When an In atom (bonded to 6 O; 3.27 Å from the defect) at interstitial H (charge -1; as H on metal; nearest metals Zn at 1.6 Å, Zn at 1.8 Å, Ga at 2.5 Å, Zn at 3.1 Å and In at 3.2 Å) in amorphous In-Ga-Zn oxide (In:Ga:Zn = 1:3:6) is calculated with r²SCAN (remark: not checked against measurements; a learned potential made the glass; usually not the lowest form at this charge; without the cell's charged background, about 0.2 eV higher per unit of positive charge; with the core hole its sign may differ), the initial-state In 1s binding-energy shift (relative to its element's mean in the defect-free film) is 0.02 eV and the initial-state In 1s binding-energy shift (relative to the same atom without the defect) is 0.01 eV.